Calculated properties

Within ωB97M(2) with measured sublimation enthalpies, the reaction Rh(EtCp)(chd)(g) + 13/2 O3(g) → Rh(s) + C6H6(g) + 7 CO2(g) + 11/2 H2O(g) (chd: 1,3-cyclohexadiene) (remark: the same calculation in ωB97M-V missed its lab check) is found to have a reaction enthalpy at 298 K of -54.31 eV.
the reaction 2 WOCl4(g) + B2H6(g) → W(s) + WO2Cl2(g) + 2 BCl3(g) + 3 H2(g) was studied in CCSD(T) with measured sublimation enthalpies, where its reaction enthalpy at 298 K equals -2.13 eV.
the reaction Co(iPr-amd)2(g) + 2/3 Si3H8(g) → CoSi2(s) + 2 HiPr-amd(g) + 5/3 H2(g) (HiPr-amd: N,N'-diisopropylacetamidine, iPr-amd: N,N'-diisopropylacetamidinate) was studied in ωB97M-V with measured sublimation enthalpies and rev-vdW-DF2's formation energy of the solid (remark: this method missed its lab check), where its reaction enthalpy at 298 K equals -3.17 eV.
the reaction Ru(tmm)(CO)3(g) + 13/3 O2(g) → Ru(s) + 4 CO2(g) + 3 CO(g) + 7/3 H2(g) + 2/3 H2O(g) (tmm: trimethylenemethane) was studied in ωB97M(2) with measured sublimation enthalpies (remark: the same calculation in ωB97M-V missed its lab check), where its reaction enthalpy at 298 K equals -16.64 eV.
the reaction MoCp2Cl2(g) + 5/4 HCOOH(g) → Mo(s) + 7/4 CpH(g) + 5/2 CO(g) + 2 HCl(g) was studied in ωB97M-V with measured sublimation enthalpies (remark: this method missed its lab check), where its reaction enthalpy at 298 K equals 2.26 eV.
the reaction 7/3 Al(CH3CH(CH2)CH3)3(g) + 1/3 [CuI]3(g) → CuAl2(s) + 1/3 AlI3(g) + 7 CH3C(CH2)CH3(g) + 7/2 H2(g) was studied in CCSD(T) with measured sublimation enthalpies and rev-vdW-DF2's formation energy of the solid, where its reaction enthalpy at 298 K equals 3.45 eV.
Ti(CH$_{3}$CH(CH$_{3}$)O)4(gas) + 2 SiH$_{3}$Cl(gas) → TiSi$_{2}$(solid) + 4 CH$_{3}$C(CH$_{3}$)O(gas) + 4 H$_{2}$(gas) + 2 HCl(gas) was studied in ωB97M-V with measured sublimation enthalpies and rev-vdW-DF2's formation energy of the solid (remark: this method missed its lab check), where its reaction enthalpy at 298 K equals 5.54 eV.